We ran r2SCAN+U on orthorhombic CsPbMoF6 (space group Imma) and found that its absolute difference between majority- and minority-spin VBM energies is 1.27 eV and its absolute difference between majority- and minority-spin CBM energies is 0.09 eV.
We ran r2SCAN+rVV10 on triclinic C15H12CoN6O3 (space group P-1) and found that its absolute difference between majority- and minority-spin VBM energies is 0.05 eV and its absolute difference between majority- and minority-spin CBM energies is 1.61 eV.
We ran r2SCAN+U on brannerite UTi2O6 and found that its absolute difference between majority- and minority-spin VBM energies is 2.37 eV and its absolute difference between majority- and minority-spin CBM energies is 0.04 eV.
We ran r2SCAN+rVV10 on monoclinic C10H13Cl3N4Ni (space group Cc) and found that its absolute difference between majority- and minority-spin VBM energies is 0.05 eV and its absolute difference between majority- and minority-spin CBM energies is 1.50 eV.